{"compound": "MgAt2", "space_group": "P42/nmc", "method": "r2SCAN+D4+SOC", "direction-averaged hole mass m_h (harmonic mean) [mₑ]": 0.442}
{"compound": "LiCaSb", "space_group": "P4/nmm", "method": "DFT (LDA)", "direction-averaged hole mass m_h (harmonic mean) [mₑ]": 0.266}